Calculated properties

Crystal & System & Functional & Remark & Transition level below conduction band (+1/-1) [eV] \\
\hline
nitrogen substituting for oxygen in amorphous InGaZnO$_{4}$ with a low density of 5.24 g/cm³ & first shell of the O site before the defect is introduced: Ga at 1.82 Å, Zn at 1.90 Å, In at 2.11 Å & HSE06 (relaxed in HSE06) & a learned potential made the glass; not checked against measurements, and a related check on crystals missed; the RPA puts such levels lower in energy; one site in one model; includes a lasting rearrangement of the glass & 1.25 \\